DFT results

V_O in a-Ga-Zn-O (Ga:Zn = 1:1) by r²SCAN + transition-state theory (remark: a learned potential made the glass; not checked against measurements) -> SD over samples of the activation energy for defect diffusion (charge +2, 100–400 °C) 0.24 eV